Calculated properties

clean rhodium (111) surface, reaction WF6 → WF5* + F* (dissociative adsorption), 0.99 nm² surface cell by r²SCAN+rVV10 (remark: r2SCAN+rVV10's magnetism here may be an artefact; the saddle covers only part of the step; the saddle may be that of another motion) -> zero-point correction to the activation barrier (from the adsorbed state) -0.02 eV, zero-point correction to the transition-state energy (relative to the separated reactants) -0.03 eV
MgO (magnesium oxide), B_O, charge state 0, 3 unpaired spins by r²SCAN + T-matrix and Boltzmann transport (remark: this method missed its lab check; leaves out scattering by the defect's spin or reorientation) -> threshold defect concentration (lowering the lattice thermal conductivity at 300 K by 10%) 6e+19 cm⁻³
amorphous phase of In-Ga-Zn-O with 1:4:1 cation stoichiometry, O atom (neighbours Ga at 1.87 Å (which has 4 O), Ga at 1.89 Å (5 O), Ga at 2.14 Å (6 O)), melt-quench model no. 6, without defects, 1 eV smearing, energy calibration from the experimental ZnO peak position by r²SCAN with half a core hole (remark: such values missed their lab check; a learned potential made the glass) -> onset of the O K-edge absorption (where the cross-section reaches 0.25 Mb) 532.05 eV, centroid of the O K-edge absorption (over 528 to 548 eV) 538.99 eV, peak energy of the O K-edge absorption (1st of 4 peaks) 534.1 eV, peak energy of the O K-edge absorption (2nd of 4 peaks) 537.6 eV, peak energy of the O K-edge absorption (3rd of 4 peaks) 539.3 eV, peak energy of the O K-edge absorption (4th of 4 peaks) 546.0 eV
ZrSiO4 (I4_1/amd), Y_Zr, spin state with total moment 2 μB for defect charge +1 and 1 μB for defect charge 0 by HISS + one-dimensional multiphonon theory with HSE06 coupling (remark: such values missed their lab check badly, and real capture can be far faster) -> direct multiphonon capture cross-section at 300 K (hole capture at charge 0) 3e-15 cm²
Ni at the Mo(110)/TiN(001) coincidence interface, one solute atom per 0.84 nm², with TiN strained -1.9% and -4.1% to fit a 12:10 surface-cell match at 26.2° rotation by RPBE (remark: the same calculation in r2SCAN missed its lab check; an idealized interface, with no sites tried inside the TiN; the fracture surfaces are metastable) -> Rice-Wang change in the work of separation per solute atom (negative if embrittling) (solute on the Mo fracture surface) -0.43 eV
reaction AlH3(N(CH3)3)* → AlH3* + N(CH3)3* on Al-terminated Al3Ti(110) precovered with 15.0 F per nm², surface cell area 1.4 nm² by harmonic transition-state theory on rev-vdW-DF2 (remark: this method missed its lab check on clean surfaces' barriers; the surface itself rearranges; the layer rearranges into a lower form than its reference; an adsorbed state may be short-lived; it may split as it lands; counts from the reactant's rearranged layer; may include a further rebuilding of the surface; may be too fast, as any rise to the separated fragments isn't counted) -> log10 of the forward rate constant in s⁻¹ (200 °C) -2.3, log10 of the forward rate constant in s⁻¹ (300 °C) 0.3, log10 of the forward rate constant in s⁻¹ (400 °C) 2.1
near-interfacial H_i defect in an a-Al2O3/a-Si3N4 stack, d = 3.8 Å from interface 2 into a-Si3N4, bonding: 1 N (q = +1), 1 Si (q = -1) by TASK (remark: one site in one model; a metastable level in HSE06; its rebonding leaves an atom further out short of a bond; the H stays a proton, with its electrons on the stack's own atoms; the same calculation in HSE06 missed its lab check) -> transition level above valence band of amorphous Si3N4 (+1/0) 2.89 eV
α-cristobalite SiO2(101) surface with 4.9 single silanol groups per nm², Hf atom (in C4H11HfO2; bonded to H and 2 O, and to 2 O of the surface) of the adsorbed product of the step O-Hf(OEt)3* → O-HfH(OEt)2* + MeCH=O (earlier: Hf(OEt)4 monomer binds at O-H and loses OEt as EtOH), surface coverage 0.61 nm⁻² by HSE06 ΔSCF on r²SCAN+rVV10 geometries (remark: its lab check passed, but had no case like this; its calibration, in a metal, may not carry over; the product may have lower forms; less sure for a transition metal in a compound) -> core-level Hf 4f7/2 binding energy (from the vacuum level of the adsorbate-free surface, calibrated to one measured line) 21.84 eV
surface dissociation step SiH2Cl2* + * → SiH2Cl* + Cl* on Co/Si-terminated CoSi2(110) by RPBE//rev-vdW-DF2 (remark: not checked against measurements) -> reaction energy (each species adsorbed separately) -0.64 eV
MoP (P-6m2), Au migration by the vacancy mechanism, on Mo's site, paired with a vacancy of Mo, rich limits set by the pure elements or spontaneous vacancies, ignoring other compounds by RPBE on r²SCAN geometries (remark: the same calculation in r2SCAN missed its lab check; a structure wasn't relaxed in its final electronic state; a saddle isn't fully relaxed; diffusion in real samples may be far faster) -> activation energy of diffusion with equilibrium vacancies (Mo-rich) 5.47 eV, activation energy of diffusion with equilibrium vacancies (P-rich) 4.21 eV
monoclinic ZrO2, N_O–Y_Zr center, defect charge +4, O site with CN = 3, C1 point symmetry by PBEsol at r²SCAN's lattice (remark: the structure may be metastable in r2SCAN) -> mean distance from N to 2 O neighbours (for the defect's N) 1.270 Å
gaseous GeH(NMe2), name: (dimethylamido)hydridogermanium by binary-encounter-Bethe (BEB) theory on Hartree-Fock orbitals with an ωB97M-V threshold (remark: this method missed its lab check) -> peak total electron-impact ionization cross section 11.8 Å²
wurtzite GaN (P63mc), F on N's site next to P on N's site, charge +1, spin 1/2, about C1 symmetry, nucleus: Ga with 4 N at 1.93 to 1.95 Å, 5.17 Å from the atom with the most spin by DD-PBE0 on HSE06 geometries (remark: this charge is never the stable one; the isotropic part lacks core polarization) -> isotropic ⁶⁹Ga hyperfine coupling a 47.8 MHz, axial ⁶⁹Ga hyperfine coupling b (A∥ = a + 2b) 3.01 MHz
amorphous Ga-Zn oxide (Ga:Zn = 5:1), Ga atom (bonded to 4 O; 3.24 Å from the defect) at an O vacancy (charge 0; the missing O was bonded to 1 Ga and 2 Zn; nearest metals Ga at 1.5 Å, Zn at 1.6 Å, Zn at 2.5 Å, Ga at 3.2 Å and Ga at 3.5 Å) by r2SCAN meta-GGA (remark: such values missed their lab check; a learned potential made the glass; the sign means little, as η is near 1) -> quadrupole coupling C_Q of ⁷¹Ga -20.0 MHz, field-gradient asymmetry η 0.91
amorphous phase of In-Ga-Zn-O with 1:1:4 cation stoichiometry, O atom (bonded to 1 Ga and 3 Zn; 2.54 Å from the defect) at interstitial H (charge -1; as H on metal; nearest metals Zn at 1.6 Å, Zn at 1.8 Å, Zn at 2.7 Å, Zn at 3.0 Å and Ga at 3.1 Å) by r2SCAN meta-GGA (remark: such values missed their lab check; a learned potential made the glass; usually not the lowest form at this charge) -> quadrupole coupling C_Q of ¹⁷O -2.75 MHz, field-gradient asymmetry η 0.47
ScF3(100) at its fivefold site, reaction Sc(DME)* + 3 F* → Sc vacancy + ScF3(DME)(g) (DME = 1,2-dimethoxyethane) at a top Sc atom (originally bonded to 5 F), 1.62 nm² cell by RPBE//r²SCAN+rVV10 (remark: not checked against measurements; includes a rearrangement of the surface; the vacancy's form may be peculiar to r2SCAN+rVV10) -> desorption energy of the etch product 3.78 eV
layered hexagonal ZnO doped with 8.33 cat% Be, held flat, epitaxially strained to the (0001) plane of the wurtzite phase at +1% biaxial strain, single Zn44Be4O48 SQS by r²SCAN+rVV10 -> mean Bader charge of Zn 1.31 e, mean Bader charge of Be 1.76 e, mean Bader charge of O -1.34 e
monoclinic (P21/c) ZrO2 with Be on 3.12% of the cation sites and compensating vacancies on 1.56% of the O sites, clamped to the polar phase's (111) plane at +2% biaxial strain, in its own lowest orientation, one quasi-random Zr31BeO63 cell by r²SCAN+rVV10 -> mean Bader charge of O -1.34 e
SiH3SiHSiH3–H bond-breaking step Si3H8* → SiH3SiHSiH3* + H* on Si-terminated t-WSi2(112) with 9.6 CO nm⁻² preadsorbed, surface cell area 1.24 nm² by harmonic transition-state theory on r²SCAN+rVV10//rev-vdW-DF2 (remark: the same calculation in rev-vdW-DF2 missed its lab check on clean surfaces' barriers; the surface itself rearranges; the layer rearranges into a lower form than its reference; the layer has a lower arrangement that the search missed; counts from the reactant's rearranged layer; the top may be too high, as its layer is in a higher form than the reactant's; the search may have missed a lower arrangement of the layer; may include a further rebuilding of the surface; the layer is metastable) -> log10 of the forward rate constant in s⁻¹ (200 °C) -14.4, log10 of the forward rate constant in s⁻¹ (300 °C) -9.8, log10 of the forward rate constant in s⁻¹ (400 °C) -6.6
4H-SiC, Pt_i, 4H polytype, charge -1, spin 1/2, about C1 symmetry, nucleus: Si with 4 C at 1.87 to 1.90 Å and 1 Si at 2.54 Å, 2.54 Å from the atom with the most spin by HSE06 hybrid DFT (remark: the isotropic part lacks core polarization) -> isotropic ²⁹Si hyperfine coupling a -32.2 MHz, axial ²⁹Si hyperfine coupling b (A∥ = a + 2b) -0.57 MHz
hydroxyl-covered monoclinic HfO2(001) with 7.6 bridged OH groups per nm², loss peak (mostly the O-H stretch of hydrogen-bonded OH bonded to two Hf) in the infrared difference spectrum (after less before, reacting groups only, field normal to the surface, 20 cm-1 line width) of the step O-H* + O-MoO2Cl* → (O)2MoO2* + HCl (earlier: MoO2Cl2 binds at O-H and loses Cl as HCl), cell area 1.1 nm² by r²SCAN+rVV10 (remark: such values missed their lab check in r2SCAN+rVV10; the product may have lower forms) -> harmonic wavenumber 3029 cm-1
Mo(CO)6* → Mo(CO)5* + CO* on silicon-terminated tetragonal MoSi2(112) with 4.8 preadsorbed H/nm², surface cell area 1.65 nm² by r²SCAN+rVV10//rev-vdW-DF2 (remark: the same calculation in rev-vdW-DF2 missed its lab check on clean surfaces' barriers; any barrier to entering the layer is left out) -> energy of the transition state relative to the gas-phase reactant 0.23 eV
bare Cu(100) slab, C atom (in C2H6N; bonded to 3 H and N; one of 2 alike) of reacted Sn(NMe2)4 (split into C6H18N3Sn (on Cu) and C2H6N (on Cu)), surface coverage 0.99 nm⁻² by r²SCAN ΔSCF on r²SCAN+rVV10 geometries (remark: its lab check passed, but had no case like this; other products may be lower) -> core-level C 1s binding energy (from the Fermi level, calibrated to one measured line) 284.81 eV
amorphous phase of In-Ga-Zn-O with 5:1:6 cation stoichiometry, In atom (with a share of the trapped electrons; neighbours O at 2.16, 2.18 and 2.21 Å; nearest metal Zn at 3.06 Å; 2.33 Å from the defect) at an O vacancy holding two H (charge 0; as one H on metal and a hydroxyl; the missing O was bonded to 2 In and 1 Ga; nearest metals Ga at 1.9 Å, In at 2.3 Å, In at 2.5 Å, Zn at 3.2 Å and Zn at 3.8 Å) by r2SCAN meta-GGA (remark: not checked against measurements; a learned potential made the glass; it may ionize in a larger cell; with the core hole its sign may differ) -> initial-state In 1s binding-energy shift (relative to its element's mean in the defect-free film) -0.18 eV, initial-state In 1s binding-energy shift (relative to the same atom without the defect) -0.17 eV